rVV10 predicts that a sheet of HfZrTaS6 in P312 (2 layers) has a density of states N(E) averaged over approximately E_F ± 0.2 eV of 0.436 states/eV per atom.

PBEsol+DMFT gives the (10-10) surface of TaWCo4 in P63mc (4.0 Å film) a largest long-lived d-shell local moment in the paramagnetic state of 0.661 μB, a maximum instantaneous local moment of a d shell of 1.590 μB and a quasiparticle mass enhancement of 1.829.

SCAN+rVV10 gives neutral Ta on the Pt site (site 4 of 4) in tetragonal Y2TaPt9 in P4/mmm (24-atom cell, μ_i = μ_i(pure element)) (remark: doubtful: it includes the strain energy of another functional's geometry) a defect formation enthalpy ΔH_f of 1.06 eV.

WC predicts that a S atom occupying an O lattice site in cubic Zr3Al2O in P4_132 (site fraction 1/4) (remark: doubtful: it includes the strain energy of another functional's geometry) has an energy of substitution of 2.47 eV.

HSE predicts that an Al atom occupying a Mg lattice site (site 3 of 3) in monoclinic Mg3Cd2Zn2O7 in Cm (site fraction 1/9) has a theoretical largest energy gap near the Fermi level of 2.109 eV and a theoretical electronic gap between occupied and empty levels of 0.000 eV.

r2SCAN+D3(BJ)-ATM gives the neutral S self-interstitial in orthorhombic Cd2Zn2S3Se in Fmm2 (32-atom cell, μ_i = μ_i(pure element)) a defect formation enthalpy ΔH_f of 1.38 eV.

PBEsol+DMFT predicts that rhombohedral Hf2CoNiSi2 in R3m has a largest long-lived d-shell local moment in the paramagnetic state of 0.312 μB and a maximum instantaneous local moment of a d shell of 1.389 μB.

PET-OMat-S (machine-learned potential) gives rhombohedral Hf3Ta3Zr2V in R3 a Voigt–Reuss–Hill shear modulus of 30.78 GPa, an isotropic Young's modulus in the Voigt–Reuss–Hill (VRH) scheme of 84.74 GPa, a highest Γ-point phonon frequency of the simulation cell of 186.1 cm^-1, a formation energy referenced to the P3m1 phases of HfTaZr and HfTaV of -17.85 meV atom⁻¹, a Voigt-Reuss-Hill Poisson ratio ν_VRH of 0.377 and a speed of sound (longitudinal, polycrystalline) of 3.595 km s⁻¹.

r²SCAN predicts that a neutral missing vanadium atom in tetragonal VCo2Pt in P4/mmm (cell size N_atoms = 32) (remark: doubtful) has a mean outward displacement of first-shell atoms from the defect site of 0.003 Å and a displacement d_max of the most displaced host atom of 0.030 Å.

PET-OMAD-S (machine-learned potential) gives a Ga atom occupying an In lattice site (site 1 of 2) in tetragonal Au12CuIn3 in P4/mmm (site fraction 1/6) an energy of substitution of 0.17 eV.

HSEsol gives the (110) tetragonal MnNiN2 surface in I-42d (7.5 Å thick film) a density of states N(E) averaged over approximately E_F ± 0.2 eV of 0.338 states/eV per atom.

GGA-PBEsol predicts that a Ta atom occupying an Y lattice site (12-fold site) in monoclinic Y4RuIr in C2/c (site fraction 1/16) has a density of states N(E) averaged over approximately E_F ± 0.4 eV of 0.838 states/eV per atom.

r²SCAN gives neutral Co on the Si site in orthorhombic Fe2Co5Si in Pbam (cell size N_atoms = 32) a mean outward displacement of first-shell atoms from the defect site of 0.004 Å and a displacement d_max of the most displaced host atom of 0.019 Å.

MACE-MPA-0 (machine-learned potential) predicts that tetragonal V8Al in I4/mmm has an average volume per atom of 13.5 Å³ per atom.

GGA-PBEsol gives a neutral missing Ge atom (site 1 of 2) in tetragonal La8Ge5As in I-4 (28-atom cell, μ_i = μ_i(pure element)) a defect formation enthalpy ΔH_f of 2.55 eV.

optB88-vdW gives a neutral missing Te atom (site 1 of 6) in trigonal HfZrTiTe6 in P3m1 (36-atom cell, μ_i = μ_i(pure element)) (remark: doubtful: it includes the strain energy of another functional's geometry) a defect formation enthalpy ΔH_f of 2.97 eV.

HSE gives Si3Ge2Sn in Cm a minimum interatomic distance excluding H atoms of 2.354 Å.

HSE predicts that a 2D sheet of MgCd2Cl6 has an ionization potential (IP) of 8.91 eV.

GGA-PBEsol predicts that neutral In on the Fe site in cubic NbFe2In in Fm-3m (cell size N_atoms = 32) (remark: doubtful) has a mean outward displacement of first-shell atoms from the defect site of 0.108 Å and a displacement d_max of the most displaced host atom of 0.124 Å.

GGA-PBEsol predicts that the (100) monoclinic Ca2AlF8 surface in C2/m (13.1 Å thick film) has a vacuum work function of 7.52 eV.

GGA-PBEsol gives the (0001) surface of Fr3As in P63/mmc (11.3 Å film) a surface formation energy of 0.14 J/m2.

SevenNet-l3i5 (machine-learned potential) gives a Cu atom occupying an Al lattice site in γ-TiAl (site fraction 1/16) an energy of substitution of 0.49 eV.

HSE gives a neutral missing Te atom in a sheet of GeTe (cell size N_atoms = 36) a theoretical largest energy gap near the Fermi level of 0.295 eV and a theoretical electronic gap between occupied and empty levels of 0.295 eV.

PET-OMat-S (machine-learned potential) predicts that a P atom occupying a Se lattice site (site 4 of 4) in orthorhombic Mo3ReSe8 in Imm2 (site fraction 1/16) (remark: doubtful: it includes the strain energy of another functional's geometry) has an energy of substitution of 0.12 eV.